First-principles data

Compound & Symmetry & System & Method & Remark & Result \\
\hline
Pb$_2$CdI$_6$ & P$\bar{3}$1m & - & HSE06+D3 & - & volume 42.2 Å³ per atom \\
Li$_2$TiO$_3$ & Cmmm & - & GGA-PBEsol & - & highest zone-centre vibration of the computed cell 692.5 cm⁻¹ \\
TaWMoAs3 & R3 & on the lattice of TaWMoP3 & PBEsol+DMFT & - & largest lasting moment of a d shell in the paramagnet 0.100 μB; largest instantaneous moment of a d shell 1.737 μB; mass enhancement of the quasiparticles 1.054 \\
Na$_2$YBiTe$_4$ & P2/m & under biaxial strain of -1% in the (100) plane & WC & - & volume 31.3 Å³ per atom \\
Ba$_2$ZrMnO$_6$ & Fm$\bar{3}$m & - & PET-OMat-S (machine-learned potential) & not the ground state & volume 13.6 Å³ per atom \\
BeHg$_2$ZnTe$_4$ & R3m & - & B3PW91 & - & calculated band gap 1.10 eV \\
Mg2Ge4Te2SSe3 & Cm & - & TM & doubtful: it includes the strain energy of another functional's geometry & energy of mixing from Mg2Ge4S3Se3 and Mg2Ge4Te3Se3 in the Cm structure -9.434 meV/atom \\
Sc2AlF9 & P-3m1 & -2.4% biaxial strain in the (0001) plane, other dimensions held & GGA-PBEsol & - & energy relative to the unstrained cell 12.55 meV/atom; mean in-plane stress, positive in tension -6.018 GPa \\
BeHgMnSe$_3$ & Imm2 & lattice fixed to that of BeHgCdSe$_3$ & r²SCAN+rVV10 & - & net magnetic moment 0.83 μB per atom \\
Ba$_3$SSe$_2$ & P$\bar{3}$m1 & lattice fixed to that of Pb$_3$SSe$_2$ & HSE & - & calculated band gap 2.39 eV \\
Rb$_2$H$_2$Te & C2/c & - & GGA-PBEsol & - & volume 29.8 Å³ per atom \\
TaCu$_3$ & P$\bar{6}$m2 & - & MS2 & - & formation energy 0.19 eV per atom \\